Simulation summary

Q: What does rev-vdW-DF2 give for C diffusion into the Si-terminated PtSi(011) surface (axes b < a < c, 1.3 C atoms/nm², from its most stable site on the surface to that up to 2.37 Å deep) (remark: not checked against measurements; the saddle leads to a state with a displaced host atom)?
A: The overall activation barrier Ea (not ZPE-corrected) is 1.28 eV, the zero-point energy correction to the barrier is -0.01 eV and the pre-exponential factor at 300 °C is 5e+12 s⁻¹.

Q: What does HSE06 on r2SCAN geometries give for an O atom (bonded to 2 In, 1 Ga and 1 Zn at 1.80 to 2.22 Å) in amorphous In-Ga-Zn oxide (In:Ga:Zn = 3:1:1) (defect-free, quenched sample 2) (remark: such values missed their lab check; a learned potential made the glass)?
A: The ¹⁷O NMR quadrupolar coupling parameter C_Q is -2.40 MHz.

Q: What does r2SCAN+rVV10 give for the etch step (*O)SiF3 + HF(g) + HF(g) → *OH + HF(g) + SiF4(g) (HF breaking the last Si-O back bond, with a second HF as the proton's relay; once the site has reacted with 1 HF) on amorphous SiO2 with 4.1 OH per nm² (at a site where one Si atom starts bonded to F at 1.56, F at 1.57, F at 1.57, O at 1.59 Å, 1.45 nm² cell) (remark: one patch of a glass that a learned potential made; one site of one small amorphous model; the surface is metastable, as it has a lower form)?
A: The ZPE correction to Ea (from the adsorbed state) is -0.09 eV, the ZPE correction to ETS (referenced to separated reactants) is 0.06 eV, the ZPE correction to ΔE_coads of both molecules before reaction is 0.16 eV and the zero-point energy correction to the reaction energy, from separated reactants to separated products is 0.07 eV.

Task: estimate the RPBE//rev-vdW-DF2 result for CH3C(CH)OH(ads) → CH3C(C)OH(ads) + H(ads) on the Ir(111) surface (remark: not checked against measurements).
Answer: reaction energy at infinite separation of the adsorbed species -0.76 eV

Task: estimate the TASK on r2SCAN geometries result for SnO2 (P42/mnm) with Cl on 2.08% of the O sites (1.1×10²¹ cm⁻³) (periodic array of neutral dopants, at the undoped r2SCAN lattice, site symmetry mm2, no spin-orbit coupling) (remark: the same calculation in HSE06 missed its lab check; another form is close in energy, and other methods may prefer it).
Answer: EF − EV 3.836 eV, blue shift of the absorption edge 1.378 eV, m*_opt (electrons) 0.414 m_e and unscreened plasma frequency 1.96 eV

Task: estimate the HSE06 on r2SCAN geometries result for a Zn atom (bonded to 4 O; 2.85 Å from the defect) at an O vacancy (charge 0; the missing O was bonded to 1 In and 2 Zn; nearest metals In at 1.8 Å, Zn at 1.8 Å, Zn at 2.2 Å, Zn at 2.8 Å and In at 3.4 Å) in amorphous oxide with a metal composition of In:Ga:Zn = 1:1:2 (remark: such values missed their lab check; a learned potential made the glass; the sign means little, as η is near 1).
Answer: ⁶⁷Zn NQCC (C_Q) 11.4 MHz

Task: estimate the rev-vdW-DF2 result for bismuth adatom on a single layer of GaSe in vacuum, with no substrate (remark: not checked against measurements).
Answer: neutral defect formation energy relative to bulk Bi 2.49 eV

Q: What does CCSD(T)//PBE0-D3(BJ) give for the gas-phase reaction SnH3(NCO) → SnH2 + HNCO (remark: not checked against measurements)?
A: The reaction enthalpy at 298 K is 117.9 kJ/mol.

Task: estimate the r2SCAN+rVV10 result for V_S–Cl_S vacancy–substitution complex, coplanar, in isolated monolayer 2H-WS2 (remark: a lower bound, as the guest's own compounds aren't counted; not checked against measurements).
Answer: neutral dopant formation energy in W-rich conditions with Cl2(g) as the Cl reference 1.50 eV and neutral dopant formation energy in S-rich conditions with Cl2(g) as the Cl reference 4.05 eV

Q: What does LDA give for Ba-doped SrHfO3 perovskite (6 Ba replacing Sr per 8 f.u.) (one quasi-random cell, stress-free, space group Pmma, pseudocubic axes a ≤ b ≤ c) (remark: not checked against measurements; its symmetry isn't settled)?
A: The a is 4.093 Å, the cell parameter along the b axis is 4.094 Å, the lattice parameter c is 4.130 Å, the cell volume per formula unit is 69.20 Å3 and the average inter-octahedral bond angle at the shared anions is 168.7 deg.

Task: estimate the B3LYP-D4/C-PCM result for TS1 for Si–N bond cleavage in Si(NH2)3–NHSiH3 (silicon nitride cluster model) by H2F3⁻ in water (3 further explicit waters, etchant at 1 mol/L, associative path; at this point: Si-F forms).
Answer: silicon–nitrogen separation along the bond to the leaving group 1.709 Å, imag. freq. (abs. value) 124 cm^-1, length of the forming Si–F bond 2.308 Å and forming bond–leaving group bond angle 78 deg

Q: What does harmonic transition-state theory on r2SCAN+rVV10//rev-vdW-DF2 give for the surface reaction CH3NH2* → CH2NH2* + H* on the Si-terminated IrSi(011) surface (axes b < a < c) (remark: the same calculation in rev-vdW-DF2 missed its lab check on barriers)?
A: The log10(kf/s⁻¹) at 200 °C is -4.2, the log10(kf/s⁻¹) at 300 °C is -1.4, the log10(kf/s⁻¹) at 400 °C is 0.6, the log10 of the reverse rate constant in s⁻¹ at 300 °C, per site at unit coverages is 0.9 and the reactive sticking coefficient at 300 °C (log10) is -2.9.

Q: What does ωB97M-V/SMD//B3LYP-D4 with 12 explicit outer waters give for [MoO(H2O2)(O2)2(H2O)] in aqueous solution (roughly pentagonal bipyramidal, singlet, ligand bound by 4 O and 1 OH, protonated at O and coordinated O; ligand, in any protonation state: peroxide)?
A: The combined IAO charge of all outer-sphere H2O molecules is 0.22 e.

Task: estimate the r2SCAN result for an isolated [2-1-10] nanowire with a diameter of 0.44 nm, made of elemental ruthenium (Ru) (P6_3/mmc, no. 194) (3 atoms per unit cell) (remark: magnetic here, unlike the bulk, perhaps spuriously).
Answer: mean relative bond-length change Δd/d0 on relaxing the ideal bulk-truncated structure -5.3 % and maximum internuclear distance across the wire 2.3 Å

Task: estimate the HSE06 + Boltzmann transport with a constant relaxation time result for LuIrGe (Pnma, no. 62) (after r2SCAN structural relaxation, unit cell with b < a < c) (remark: the same calculation in r2SCAN missed its lab check on Hall coefficients for a constant mean free path; the mean Hall coefficient's sign depends on the scattering that is assumed).
Answer: weak-field ordinary Hall coefficient at 295 K with the magnetic field along the a axis 20.6 ×10⁻¹⁰ m³/C, ordinary RH (B ∥ b, B → 0, 295 K) 12.1 ×10⁻¹⁰ m³/C, 295 K low-field ordinary Hall coefficient (B along c, electrons negative, holes positive) 0.339 ×10⁻¹⁰ m³/C and ordinary ⟨RH⟩ (295 K, B → 0, orientation average) 11.0 ×10⁻¹⁰ m³/C

Task: estimate the r2SCAN result for an In atom (neighbours O at 2.08, 2.15, 2.16 and 2.18 Å; nearest metal In at 2.99 Å; 2.9 Å from the defect) with the most spin in its sphere at an O vacancy holding one H (charge 0; as H on metal; the missing O was bonded to 4 In; nearest metals In at 1.9 Å, In at 2.3 Å, Zn at 2.6 Å, In at 2.8 Å and In at 2.9 Å) in amorphous oxide with a metal composition of In:Ga:Zn = 10:1:1 (remark: not checked against measurements; a learned potential made the glass; it may ionize in a larger cell; this method's Ga and In couplings were 30 to 70% too small in two measured radicals; the isotropic part lacks core polarization; this form is never the stable one in HSE06).
Answer: isotropic ¹¹⁵In HFCC 2779 MHz, smallest-magnitude principal value of the ¹¹⁵In hyperfine tensor 2699 MHz, principal hyperfine parameter Aii of ¹¹⁵In (second largest in magnitude) 2702 MHz and principal value of A(¹¹⁵In) with the largest magnitude 2937 MHz